DFT results

Task: estimate the PBEsol ΔSCF on r2SCAN+rVV10 geometries result for a C atom (in a molecule with no bond to the surface; bonded to N and 2 C; C-N 1.36 Å, C-C 1.40 to 1.41 Å) of intact adsorbed benzotriazole on α-cristobalite SiO2(101) with 4.9 single silanols per nm² (coverage 0.61 per nm²) (remark: its lab check passed, but had no case like this).
Answer: core-level C 1s binding energy (from the vacuum level of the adsorbate-free surface, calibrated to one measured line) 291.82 eV

Q: What does PBEsol ΔSCF on r2SCAN+rVV10 geometries give for a C atom (in C2H5Zn; bonded to 3 H and C) of reacted ZnEt2 (split into C2H5Zn (on N and Si) and C2H5 (on Si)) on bare β-Si3N4(0001) (coverage 0.67 per nm²) (remark: its lab check passed, but had no case like this; the surface is metastable, as it has a lower form; other products may be lower)?
A: The core-level C 1s binding energy (from the vacuum level of the adsorbate-free surface, calibrated to one measured line) is 290.29 eV.

Q: What does r2SCAN ΔSCF on r2SCAN+rVV10 geometries give for a C atom (bonded to 3 H and Ga; one of 3 alike) of intact adsorbed GaMe3 on amorphous InGaZnO4 bearing 6.9 OH groups per square nanometer (at a coverage of 0.86/nm²) (remark: its lab check passed, but had no case like this; one small patch, and a learned potential made the glass; the surface is metastable, as it has a lower form; at best metastable, as a reacted form is lower)?
A: The core-level C 1s binding energy (from the vacuum level of the adsorbate-free surface, calibrated to one measured line) is 288.22 eV.

Q: What does RPBE ΔSCF on r2SCAN+rVV10 geometries give for a C atom (bonded to 3 H and N) of intact adsorbed MeNHNH2 on Cu(111) (clean surface) (at a coverage of 1.14/nm²) (remark: its lab check passed, but had no case like this; the hole is probably overscreened in this small cell)?
A: The core-level C 1s binding energy (from the Fermi level, calibrated to one measured line) is 286.53 eV.

Task: estimate the PBEsol ΔSCF on r2SCAN+rVV10 geometries result for a C atom (bonded to 3 H and Al; one of 2 alike) of intact adsorbed AlHMe2 on bare NiAl(110) surface (at a coverage of 1.08/nm²) (remark: its lab check passed, but had no case like this; partly dissociated, with a bond stretched by over 18%).
Answer: core-level C 1s binding energy (from the Fermi level, calibrated to one measured line) 283.06 eV

Task: estimate the r2SCAN ΔSCF on r2SCAN+rVV10 geometries result for a C atom (in C2H5; bonded to 3 H and C; one of 2 alike) of reacted AlEt3 (split into C2H5Al (on Co and Si) and 2 × C2H5 (on Si)) on bare CoSi2(111), ending in a Si-Co-Si trilayer (coverage 0.91 per nm²) (remark: its lab check passed, but had no case like this; other products may be lower).
Answer: core-level C 1s binding energy (from the Fermi level, calibrated to one measured line) 284.14 eV

Q: What does PBEsol ΔSCF on r2SCAN+rVV10 geometries give for a C atom (in C9H24N3Zr; bonded to 3 H and C; one of 3 alike) of the adsorbed product of the step O-H* + Zr(NEtMe)4 → O-Zr(NEtMe)3* + HNEtMe on hydroxylated m-ZrO2(-111) at a bridging OH coverage of 4.5 nm⁻² (at a coverage of 0.75/nm²) (remark: its lab check passed, but had no case like this; the product may have lower forms)?
A: The core-level C 1s binding energy (from the vacuum level of the adsorbate-free surface, calibrated to one measured line) is 289.23 eV.

Task: estimate the HSE06 ΔSCF on r2SCAN+rVV10 geometries result for a C atom (bonded to H, N and 2 C; C-N 1.45 Å, C-C 1.52 to 1.53 Å) of gaseous N,N'-diisopropylformamidine (HiPr-fmd) (single molecule in vacuum).
Answer: core-level C 1s binding energy (from the vacuum level, calibrated to one measured line) 290.97 eV and core-level C 1s binding-energy shift (relative to C bonded to 4 H in gaseous CH4) 0.13 eV

Q: What does RPBE ΔSCF on r2SCAN+rVV10 geometries give for a C atom (bonded to O and Ru, and to 3 Ru of the surface; one of 3 alike) of intact adsorbed tricarbonyl(2,3-dimethylbutadiene)ruthenium on O(2×2)/Ru(0001) surface with hcp-site O at 1/4 ML coverage (at a coverage of 0.99/nm²) (remark: its lab check passed, but had no case like this; at best metastable, as a reacted form is lower)?
A: The core-level C 1s binding energy (from the Fermi level, calibrated to one measured line) is 285.45 eV.

Q: What does r2SCAN ΔSCF on r2SCAN+rVV10 geometries give for a C atom (bonded to O and Co) of intact adsorbed Co(CO)3(NO) on bare RuAl(110) surface (at a coverage of 1.00/nm²) (remark: its lab check passed, but had no case like this; at best metastable, as a reacted form is lower)?
A: The core-level C 1s binding energy (from the Fermi level, calibrated to one measured line) is 285.85 eV.

Task: estimate the PBEsol ΔSCF on r2SCAN+rVV10 geometries result for a C atom (bonded to 3 H and C; one of 2 alike) of intact adsorbed ZnEt2 on hydroxylated α-Al2O3(0001) slab carrying 15.3 bridging OH groups per square nanometer of surface (at a coverage of 0.73/nm²) (remark: its lab check passed, but had no case like this).
Answer: core-level C 1s binding energy (from the vacuum level of the adsorbate-free surface, calibrated to one measured line) 288.93 eV

Q: What does HSE06 ΔSCF on r2SCAN+rVV10 geometries give for a C atom (bonded to 3 N) of gaseous N,N'-diisopropyl-N'',N''-dimethylguanidine (Hguan) (single molecule in vacuum)?
A: The core-level C 1s binding energy (from the vacuum level, calibrated to one measured line) is 292.46 eV and the core-level C 1s binding-energy shift (relative to C bonded to 4 H in gaseous CH4) is 1.61 eV.